Ca4SbBr5 (C2/m), -1.5% uniaxial strain parallel to [010]
functional: PET-OMat-S (machine-learned potential)
strain-induced change in total energy: 0.941 meV/atom
uniaxial stress σ (positive in tension): -0.588 GPa

alpha-PbO2-type germanium dioxide, (010) biaxial strain, ε = -1%
functional: GGA-PBEsol
strain-induced change in total energy: 2.851 meV/atom
average in-plane stress (σxx + σyy)/2 (tensile > 0): -4.575 GPa

ordered Ag2Si0.5Ge0.5S3 (P1), +2% uniaxial strain parallel to [100]
functional: r²SCAN
strain-induced change in total energy: 1.249 meV/atom
uniaxial stress σ (positive in tension): 0.980 GPa

TiSi3O8 (P2/m), (001) biaxial strain, ε = +1.5%
functional: r²SCAN
remark: doubtful
strain-induced change in total energy: 5.805 meV/atom

ordered Mg0.4Cd0.6Se0.6Te0.4 (R3m), (10-10) biaxial strain, ε = -1.5%
functional: GGA-PBEsol
strain-induced change in total energy: 2.866 meV/atom
average in-plane stress (σxx + σyy)/2 (tensile > 0): -0.957 GPa

CaSb (P63/mmc), (0001) biaxial strain, ε = +3%
functional: TPSSh
remark: doubtful
strain-induced change in total energy: 13.12 meV/atom

beta-beryllium oxide, (001) biaxial strain, ε = -0.5%
functional: GGA-PBEsol
strain-induced change in total energy: 0.548 meV/atom
average in-plane stress (σxx + σyy)/2 (tensile > 0): -2.049 GPa

hexagonal Ni3In, -0.8% uniaxial strain parallel to [0001]
functional: PET-OMat-S (machine-learned potential)
strain-induced change in total energy: 0.528 meV/atom
uniaxial stress σ (positive in tension): -1.672 GPa

tetragonal tungsten trioxide (P4/nmm), [001]–[100] shear strain: +1.5%
functional: optB86b-vdW
strain-induced change in total energy: 0.593 meV/atom
τ_shear: 0.884 GPa

Zr8Cu2FeNi (P422), +3.6% shear strain between [001] and [110]
functional: EAM (force field)
strain-induced change in total energy: 3.756 meV/atom
τ_shear: 1.856 GPa

ordered Cd2PdGa0.5Al0.5 (P-6m2), (0001) biaxial strain, ε = +2.4%
functional: SevenNet-l3i5 (machine-learned potential)
strain-induced change in total energy: 9.722 meV/atom
average in-plane stress (σxx + σyy)/2 (tensile > 0): 3.333 GPa

ε-tellurium tetraiodide, (001) biaxial strain, ε = +1.2%
functional: SevenNet-0+D3(BJ) (machine-learned potential)
strain-induced change in total energy: 0.550 meV/atom
average in-plane stress (σxx + σyy)/2 (tensile > 0): 0.162 GPa

Mn2Ga2Si (P-3m1), -1% biaxial strain in the (0001) plane
functional: PET-OMat-S (machine-learned potential)
strain-induced change in total energy: 2.231 meV/atom
average in-plane stress (σxx + σyy)/2 (tensile > 0): -2.496 GPa

molybdenum diphosphide (Cmc21), +1.6% biaxial (001) strain at constant perpendicular cell length
functional: SevenNet-0 (machine-learned potential)
strain-induced change in total energy: 8.280 meV/atom
average in-plane stress (σxx + σyy)/2 (tensile > 0): 5.502 GPa

GeSiO4 (P-421m), +1.6% biaxial strain in the (001) plane
functional: rigid-ion Morse (force field)
strain-induced change in total energy: 6.060 meV/atom
average in-plane stress (σxx + σyy)/2 (tensile > 0): 6.554 GPa

Pd4Ag5 (Immm), (100) biaxial strain, ε = -1.5%
functional: HSE
remark: doubtful
strain-induced change in total energy: 4.339 meV/atom